DFT results

Ag1 Al1 Cd2 O4 in I4̄2m by HSE06 with spin-orbit coupling where it matters, over all directions → average electron effective mass 0.29 m_0
B2 C2 Mg1(010) surface in Pnnm by r²SCAN+rVV10 → electron affinity (semilocal DFT) 1.08 eV, semilocal ionization energy 2.59 eV
NaPt4Ga2 in P42/mnm, (100) surface by r2SCAN meta-GGA → specific surface energy 1.30 J m⁻²
Ti4VAl2CN2 in R3m by r2SCAN meta-GGA → E_f -1.20 eV/atom